{"formula": "NbMoPt4", "sg": "Pmmm", "xc": "r2SCAN", "remark": "metallic, and in good metals electrons carry most of the heat", "Pugh's ductility index (B/G)": 2.11, "compressional wave velocity [km/s]": 5.13, "transverse sound velocity [km/s]": 2.76, "average acoustic velocity [km/s]": 3.08, "Debye temperature T_D [K]": 369, "glass limit of κ_lat [W/(m·K)]": 0.96}